Calculated properties

formula	space group	case	functional	remark	result
Pt5SSe8Te	P3m1	neutral Se vacancy (site 8 of 8), 45-atom cell	r2SCAN+D3(BJ)	-	density of states within about 0.4 eV of the Fermi level 0.234 states/eV per atom
clinopyroxene CaZnGe2O6	-	Ga_Ge, 1 out of 8	DD-RSH-CAM	doubtful	calculated widest gap near the Fermi level 3.502 eV
(010)-oriented Mg5VO6 surface	C2/m, monoclinic	slab thickness = 9.0 Å	LDA+U	-	work function 2.64 eV
(100)-oriented CrRu3 surface	Imm2, orthorhombic	slab thickness = 8.0 Å	HSE	-	calculated band gap 0.00 eV